DFT results

| compound | theory | smallest Cu-Cu interatomic spacing [Å] |
|---|---|---|
| Σ3 (111)[1-10] STGB in fcc Cu | r²SCAN | 2.53 |